* diamond-cubic Ge (space group Fd-3m), In on Ge's site next to interstitial F, at the measured lattice, charge 0: r2SCAN meta-GGA (remark: such values missed their lab check; one k-point can split like atoms by about 0.3 eV) initial-state shift in Ge 2p core-electron binding energy (ΔCEBE) from its perfect-crystal value, for a single atom 2.5 Å from the defect center -0.54 eV, initial-state shift in Ge 2p core-electron binding energy (ΔCEBE) from its perfect-crystal value, for a single atom 2.8 Å from the defect center 0.45 eV, Ge 2p core-electron binding energy shift ΔCEBE referenced to defect-free bulk (initial-state model, mean of 2 atoms at a distance of 3.0 Å from the defect centre) -0.46 eV, Ge 2p core-electron binding energy shift ΔCEBE referenced to defect-free bulk (initial-state model, mean of 2 atoms at a distance of 3.7 Å from the defect centre) -0.01 eV, Ge 2p core-electron binding energy shift ΔCEBE referenced to defect-free bulk (initial-state model, mean of 2 atoms at a distance of 3.9 Å from the defect centre) -0.03 eV, initial-state shift in Ge 2p core-electron binding energy (ΔCEBE) from its perfect-crystal value, for a single atom 4.0 Å from the defect center 0.10 eV
* zinc-blende SiGe, Cu on the Si site, chemically ordered alloy, defect charge -1: r2SCAN meta-GGA (remark: such values missed their lab check; the ground state's spin is unsure; one k-point can split like atoms by about 0.3 eV) initial-state ΔEB(Ge 2p), defective minus perfect crystal, for a single atom 2.3 Å from the defect centre (lower signed value of 2 site types there) -0.94 eV, germanium 2p initial-state chemical shift in binding energy, referenced to the perfect lattice and averaged over the 2 atoms in the higher-valued of 2 distinct sets lying 2.3 Å from the centre of the defect -0.70 eV, initial-state shift in Ge 2p core-electron binding energy (ΔCEBE) from its perfect-crystal value, for a single atom 2.4 Å from the defect center -0.31 eV